Calculated properties

According to DFT-r2SCAN, ScFe4P12 (Im-3) has a density of 4.62 g/cm³, an energy above competing phases of 71 meV/atom, a cohesive energy of 4.20 eV/atom and a states at Fermi level of 0.37 per eV per atom.
At the DFT-r2SCAN level, Fe(OH)3 (Cc) shows a density of 3.36 g/cm³, an energy above competing phases of 35 meV/atom and a cohesive energy of 4.12 eV/atom. When Fe(OH)3 (monoclinic) is measured, the density is 3.12 g/cm³ (298 K). When Fe(OH)3 (phase not stated) is measured, the cohesive energy is 2639.8 kJ/mol (298 K).
At the DFT-r2SCAN level, Li2CoS2 (P-4m2) shows a density of 2.77 g/cm³ and a cohesive energy of 3.75 eV/atom.
According to DFT-r2SCAN, potassium borofluoride (KBF4) (R3m) has a density of 2.50 g/cm³. As measured, KBF4 (Pnma) has a density of 2.505 g/cm³ (293 K).
According to DFT-r2SCAN, lithium tetrahydrogallate (LiGaH4) (I4_1/amd) has a density of 2.14 g/cm³, an energy above competing phases of 28 meV/atom and a cohesive energy of 2.43 eV/atom.
At the DFT-PBE level, PtSi2B2P4 (P1) shows a density of 4.98 g/cm³ and a cohesive energy of 4.94 eV/atom.
According to r2SCAN+U, InVCl2F2 (P4/mmm) has a density of 3.64 g/cm³ and an energy above competing phases of 65 meV/atom.
According to DFT-PBE, LaFe2Si2 (I4/mmm) has a density of 6.24 g/cm³, an energy above competing phases of -58 meV/atom, a cohesive energy of 5.24 eV/atom and a states at Fermi level of 0.61 per eV per atom.
According to DFT-r2SCAN, LaAuGe (P2_13) has a density of 8.97 g/cm³ and a cohesive energy of 4.58 eV/atom.
At the r2SCAN+U level, La3Mn2As2F7 (Amm2) shows a density of 5.51 g/cm³ and an energy above competing phases of 41 meV/atom.
At the DFT-r2SCAN level, Sr2Mg17 (R-3m) shows a density of 2.00 g/cm³, an energy above competing phases of -12 meV/atom, a cohesive energy of 1.77 eV/atom and a states at Fermi level of 0.46 per eV per atom.
At the DFT-PBE level, KNaO (P-62m) shows a density of 2.56 g/cm³ and a cohesive energy of 2.73 eV/atom.